{"compound": "iridium", "space_group": "Fm-3m", "system": "B-steps, running along a close-packed direction with triangular microfacets, on the (111) surface, unreconstructed, one layer high, from the vicinal (775) surface with terraces 14.9 Å wide", "method": "LDA on rescaled PBEsol geometries", "remark": "the same calculation in r2SCAN+rVV10 missed its lab check", "step formation energy per period [meV]": 673, "step formation energy per length [meV/Å]": 248.7}
{"compound": "tetragonal PbTiO3", "space_group": "P4mm", "method": "HSE06 on r²SCAN+rVV10 geometries", "remark": "functionals give different forms of the perovskite cell", "calculated band gap [eV]": 2.97}
{"compound": "silicon", "system": "Y_Si, with the pure elements as reservoirs", "method": "rev-vdW-DF2 with HSE06 band edges", "remark": "not converged with the cell's size; not checked against measurements", "formation energy with Fermi level in mid gap [eV]": 2.22, "most stable charge with Fermi level in mid gap [e]": -1}
{"compound": "bare Cu(111)", "system": "reaction Ru(tmm)(CO)3 → Ru(CO)3* + tmm* (Ru(tmm)(CO)3 = tricarbonyl(trimethylenemethane)ruthenium) at a full inhibitor layer of hexanethiol (bound by HexSH → C6H13S* + ½ H2; 6.1 per nm²), 1.48 nm² cell, gas at 10 Pa", "method": "transition-state theory on r²SCAN+rVV10", "remark": "not checked against measurements; from a constrained structure, not a true saddle; the inhibitors move aside, over an unknown barrier; with estimated vibrations", "Arrhenius activation energy of the reaction from the adsorbed state (250 °C) [eV]": 7.82, "log10 of the prefactor of the reaction from the adsorbed state in s⁻¹ (250 °C)": 13.3, "log10 of the rate constant of the reaction from the adsorbed state in s⁻¹ (250 °C)": -62.1, "log10 of the reaction probability per collision (250 °C)": -77.7}